When the (010) surface plane of Al₂InSb₃ in Imm2, #44 (6.7 Å film) is calculated with TPSS, the E_vac − E_CBM is 4.7 eV.

When a manganese-for-titanium substitution in tausonite (O₃SrTi) (1 in 8) is calculated with PBEsol+SOC, the total magnetization of the cell is 3 Bohr magnetons, the max. atomic spin moment ms is 2.595 Bohr magnetons and the maximum absolute site-resolved orbital moment m_orb is 0.023 Bohr magnetons.

When Ba₂MgSr₈ in C2/m, #12 is calculated with DFT (r2SCAN), the formation energy is 0.0 eV atom⁻¹.

We ran DFT (r2SCAN) on the (100) surface plane of AcClO in P4/nmm, #129 (8.4 Å film) and found that its surface energy is 0.7 J/m².

When In substituting for Zn (8-fold site) in Ir2AuZn3 in C2/m (1 in 12) is calculated with DFT-LDA, the N(E) within ~0.4 eV of EF is 0.253 states/eV per atom.

When Y3LuSc4In2N10 in C2 is calculated with MACE-MPA-0 (machine-learned potential), the formation energy is -1.4 eV atom⁻¹.

When N₂PW₃ in R32, #155 is calculated with PET-MAD-S 1.6 (machine-learned potential), the volume per atom is 12 Å³/atom.

We ran hybrid DFT (HSE06) on the (110) surface plane of Fe₄Hf₅Ta in P4/mmm, #123 (8.8 Å film) and found that its E_vac − EF is 4.3 eV.

We ran DFT-LDA on a 2D sheet of Cl₆HfLi₂ in R-3, #148 (1 layer) and found that its ionization potential (IP) is 8.5 eV.

We ran hybrid DFT (HSE06) on CuO₈P₂Zn₂ in P-1, #2 and found that its net magnetization is 0.1 μB per atom.

We ran DFT (r2SCAN) on a neutral palladium monovacancy (site 2 of 2) in InPd₆Sb in P4/mmm, #123 (32-atom cell, from the pure elements) and found that its formation energy is 1.1 eV.

We ran DFT (r2SCAN) on ordered Mg₀.₂₅Zn₀.₇₅O in Pmc2₁, #26 and found that its length of lattice vector a is 3.251 Å, its b-axis lattice constant is 11.24 Å and its unit-cell parameter c is 5.191 Å.